Computed values

Q: What does r2SCAN give for a substitutional silicon impurity paired with a substitutional carbon impurity (Si_{Ge}–C_{Ge}) in diamond-cubic Ge (C_3v configuration in the 0 charge state, lattice constants fixed at measured values)?
A: The d(Si–C) at the defect (64-atom host supercell, 1 k-point) is 1.989 Å and the net spin magnetic moment is 0 μ_B.